Computed values

HfZrO4 (P21), Cd on Zr's site, an ordered alloy | r²SCAN | Q_Bader(Cd), q = 0 1.35 e | Q_Bader(Cd), q = -1 1.42 e | Q_Bader(Cd), q = -2 1.37 e
Si3N4(0001) (β phase, NH2: 6.0 nm⁻², NH: 6.0 nm⁻²), C atom (in C5H13O2Si; bonded to 3 H and O; 3.2 Å above the adsorbate-free surface's top heavy atom) of the adsorbed product of the step N-H* + Si(nPr)(OMe)3 → N-Si(nPr)(OMe)2* + MeOH, at a coverage of 0.67/nm² | PBEsol ΔSCF on r2SCAN+rVV10 geometries (remark: not checked against measurements; the product may have lower forms) | core-level C 1s binding-energy shift (relative to C bonded to 3 H and O in gaseous Si(nPr)(OMe)3, a mean over 3 such atoms) -1.01 eV
clean InP(110), surface P atom (bonded to 3 In, and to Mo of the adsorbate; 0.3 Å below the adsorbate-free surface's top heavy atom) beside intact adsorbed MoF6, at a coverage of 0.68/nm² | PBEsol ΔSCF on r2SCAN+rVV10 geometries (remark: its lab check passed, but had no case like this) | P 2p3/2 binding energy (referenced to the vacuum level of the adsorbate-free surface, calibrated to one measured line) 133.82 eV | ΔE_B(P 2p3/2) relative to the substrate line 0.31 eV
regular Al atom (as a self-trapping site) near the interface of amorphous Al2O3 on amorphous InGa3Zn2O8, 1.8 Å into the amorphous Al2O3 from interface 1, at a site bonded to 4 O, Fermi level at the VBM of amorphous InGa3Zn2O8 | HSE06 (remark: one site in one model; not checked against measurements) | E_form in charge state q = 0, referenced to the as-built neutral configuration 0.00 eV
clean germanium (100) surface with p(2×2) dimer buckling, band of the rock of CH3 bonded to Si (mixed with the antisymmetric Si-C stretch of CH3 bonded to Si; the 2nd highest in wavenumber of 3 such; 2 modes per cell) at the reacting site after the step SiMe3(NMe2) → SiMe3* + NMe2*, 1.3 nm² per periodic cell | GGA-PBEsol (remark: not checked against measurements; the product may have lower forms; rough, from few k-points) | I_IR per cell (in-plane, x + y) 3.9 km/mol
otherwise H-covered Al0.5Ga0.5N(0001) surface, reaction CH3* + H* → CH4(g) (recombinative desorption) at two neighbouring top atoms (Ga-CH3 and Ga-H), H atop 3 of 4 outermost atoms, 1.02 nm² lateral cell | rev-vdW-DF2//r2SCAN+rVV10 (remark: r2SCAN+rVV10 missed its lab check on barriers; one random arrangement of the alloy) | E_a 2.22 eV | reverse barrier height measured from the adsorbed product state 0.46 eV
amorphous Ga-Zn oxide (Ga:Zn = 1:2), Zn atom (bonded to 4 O; 3.32 Å from the defect) at an O vacancy holding one H (charge -1; as H on metal; the missing O was bonded to 3 Ga; nearest metals Ga at 1.5 Å, Ga at 1.9 Å, Ga at 2.0 Å, Zn at 2.5 Å and Zn at 3.4 Å) | LAK on r2SCAN geometries (remark: such values missed their lab check; a learned potential made the glass; it may ionize in a larger cell; metals trap two of the electrons, and in HSE06 such forms are almost never as stable as charge +1) | ⁶⁷Zn quadrupole coupling constant (C_Q) 17.8 MHz
wurtzite AlN (P63mc), Li_Al–Ti_Al complex, charge -2, spin 1/2, about Cs symmetry, nucleus: Ti with 4 N at 1.86 to 2.16 Å, part of the defect and with the most spin | HSE06 (remark: transition-metal guests' couplings missed their lab check; much of the isotropic part may be the PAW potential's error; the orbital term is left out, and may be large) | smallest-magnitude principal value of the ⁴⁷Ti hyperfine tensor 26.4 MHz | intermediate-magnitude principal value of the ⁴⁷Ti hyperfine tensor 27.0 MHz | principal value of A(⁴⁷Ti) with the largest magnitude 74.3 MHz | core spin-polarisation contribution to the ⁴⁷Ti Fermi contact term 54.9 MHz
reaction AlH3(N(CH3)3)* → AlH3* + N(CH3)3* on Al-terminated RuAl(100) precovered with 2.5 (EtCp) per nm², slab cell with a surface area of 1.61 nm² | harmonic transition-state theory on RPBE//rev-vdW-DF2 (remark: the layer rearranges into a higher form than its reference, and a lower one may exist; the barrier may be too high, as the path starts above the reactants' lowest state; the search may have missed a lower arrangement of the layer; only an estimate, as no saddle converged; may be too fast, as any rise to the separated fragments isn't counted; the reactant is unbound in this method, so this means little) | 200 °C forward rate constant, log10(k/s⁻¹) 11.6 | 300 °C forward rate constant, log10(k/s⁻¹) 11.9 | 400 °C forward rate constant, log10(k/s⁻¹) 12.2
second reaction intermediate of aqueous-phase cleavage of ScCl2(H2O)-OSc(OH)2(H2O), a Sc2O3 cluster model, at the Sc-O bond by H2O2 with its O-O bond preserved, 3 further explicit waters, etchant at 1 mol/L, a path on which the metal first binds the new group; at this point: with the bond whole and a new group other than water on the metal | B3LYP-D4/C-PCM | Sc–O distance to the leaving group 2.121 Å
La2Si2O7 in non-crystalline form, reaction Si-O + HF → Si-F + H-O of one molecule with one Si-O bond, avg. over 2 typical bond sites | r2SCAN on r2SCAN+rVV10 geometries (remark: barely checked against measurements; a learned potential made the glass; probably about 0.2 eV too low, to judge by coupled cluster on molecules; the search is unsure in glasses with a metal; many such bonds gave no path; the molecule may have easier ways to react; at some sites the attacked bond doesn't fully break) | transition state energy E_TS (referenced to the free gas and pristine glass) 0.76 eV
cubic GaP, Mg_Ga–H_i complex, charge -1, spin 1/2, about Cs symmetry, nucleus: Ga with 4 P at 2.32 to 2.37 Å, 7.76 Å from the atom with the most spin | PBEsol on HSE06 geometries (remark: this charge is never the stable one) | Voronoi atomic spin population ρ 0.019 electrons
zero-bias junction of FE HfO2(001) (Pca2_1) with Ti-terminated TiB2(0001) on both sides, 8 cation monolayers, single-domain state, abrupt contacts to AlB2-type TiB2 strained onto the film, P defined relative to centrosymmetric cubic fluorite | LDA on r2SCAN+rVV10 geometries (remark: the same calculation in HSE06 missed its lab check) | electron barrier height for polarization directed away from the interface 0.87 eV | n-type Schottky barrier with polarisation pointing towards the interface 0.58 eV | hole Schottky barrier height with polarization pointing away from the interface 3.40 eV | hole barrier Φ_h at the interface with positive bound polarization charge 3.68 eV
one Sc atom on free-standing monolayer 1H-WSe2 with O in place of one Se of the upper face | rev-vdW-DF2 on r2SCAN+rVV10 geometries (remark: not checked against measurements) | activation energy for passing through the sheet from above, starting from the landing site 3.08 eV | energy barrier for penetration through the sheet from below, measured from the landing site 1.55 eV
entrance-channel complex of the gas-phase Pt(CH3)2(CO)2 + O → Pt(CH2)(CH3)(CO)2 + OH abstraction, in the S = 1 spin state | r2SCAN-D4//ωB97X-D3(BJ) (remark: not checked against measurements) | H(298 K) − ΣH(free reactants, 298 K) -71.6 kJ mol⁻¹
zincblende CdTe (F-43m), Ti_Cd, ground-state configuration in each charge state | HSE06 (remark: not checked against measurements) | ΔE_f (q = +1, E_F = E_VBM) at a hydrostatic volume change ΔV/V_0 = -1.5% -1 meV | ΔE_f (q = +1, E_F = E_VBM) at a hydrostatic volume change ΔV/V_0 = +1.5% 1 meV | strain-induced change in formation energy of the defect in charge state +1 with the Fermi level at the valence band maximum, most favourable orientation, (001) biaxial strain of -2% 33 meV | strain-induced change in formation energy of the defect in charge state +1 with the Fermi level at the valence band maximum, most favourable orientation, (001) biaxial strain of +2% 79 meV | change in defect formation energy at -1% strain under uniaxial stress along [110] for charge state +1, most favorable orientation, Fermi level at the VBM 35 meV | change in defect formation energy at +1% strain under uniaxial stress along [110] for charge state +1, most favorable orientation, Fermi level at the VBM 21 meV